Calculations on ordered Sn0.5Ge0.5Si2N4 (Pm) (uniaxially strained by +2.4% along [100], zero transverse strain) with PBE (remark: doubtful) yield a directionally averaged hole effective mass (harmonic mean) of 1.493 m0 and a strain energy of 5.373 meV/atom.